Crystal & Symmetry & Functional & Remark & E$_{f}$ [eV atom⁻¹] & lab value \\
\hline
TbSH & #129 & SevenNet-0 (machine-learned potential) & - & -1.53 & - \\
ZnMg$_{6}$O$_{7}$ & #166 & PBEsol & - & -2.62 & - \\
TaMo3Se7Te & P3m1 & BEEF-vdW & - & -0.60 & - \\
Au$_{2}$SrAs$_{2}$ & #139 & PET-OMAD-S (machine-learned potential) & - & -0.46 & - \\
Pb5S2SeTe2 & C2/m & r²SCAN+rVV10 & doubtful: it includes the strain energy of another functional's geometry & -0.61 & - \\
Zn$_{2}$MgTe$_{3}$ & #20 & PBEsol & - & -0.53 & - \\
CuSrSi & #129 & LDA & - & -0.38 & - \\
HgMgGe$_{2}$As$_{4}$ & #82 & PBEsol & - & -0.10 & - \\
molybdenum trioxide (MoO$_{3}$) & #167 & MS-PBEl & doubtful: it includes the strain energy of another functional's geometry & -1.72 & MoO3 (molybdite, Pnma): formation enthalpy = -745.2 kJ/mol (298 K) \\
SnInTe & #166 & rVV10 & - & -0.18 & - \\
ordered In$_{0.5}$Ga$_{0.5}$Te & #140 & r²SCAN & - & -0.36 & - \\
Sr$_{2}$CsO$_{6}$I & #148 & PBEsol+D3(BJ) & - & -1.93 & - \\